{"formula": "body-centered tetragonal indium(101)/trigonal tellurium(10-10) stack", "xc": "r2SCAN+rVV10", "shortest nearest-neighbor distance across the interface [Å]": 2.89, "dipole potential step across the interface [eV]": -0.871}
{"formula": "hexagonal Y5Ge3(0001)/hexagonal cadmium selenide (10-10) stack", "xc": "r2SCAN+rVV10", "shortest nearest-neighbor distance across the interface [Å]": 2.78, "dipole potential step across the interface [eV]": -1.85}
{"formula": "hexagonal hafnium(0001)/hexagonal molybdenum ditelluride (0001) stack", "xc": "r2SCAN+rVV10", "shortest nearest-neighbor distance across the interface [Å]": 2.92, "dipole potential step across the interface [eV]": 0.312}
{"formula": "Fm-3m Ag(111) on P63/mmc MoSe2(0001)", "xc": "r2SCAN+rVV10", "shortest nearest-neighbor distance across the interface [Å]": 2.89, "dipole potential step across the interface [eV]": 0.147}
{"formula": "P63/mmc Ti(0001) on P63/m Si3N4(10-10)", "xc": "r2SCAN+rVV10", "shortest nearest-neighbor distance across the interface [Å]": 2.16, "dipole potential step across the interface [eV]": -0.416}
{"formula": "β-W(100)/cubic strontium telluride (100) stack", "xc": "r2SCAN+rVV10", "shortest nearest-neighbor distance across the interface [Å]": 2.88, "dipole potential step across the interface [eV]": 1.91}
{"formula": "perovskite gadolinium scandate (110)/trigonal germanium dioxide (10-10) stack", "xc": "r2SCAN+rVV10", "shortest nearest-neighbor distance across the interface [Å]": 1.73}
{"formula": "β-W(110)/cubic TiPtGe(110) stack", "xc": "r2SCAN+rVV10", "shortest nearest-neighbor distance across the interface [Å]": 2.49, "dipole potential step across the interface [eV]": 0.561}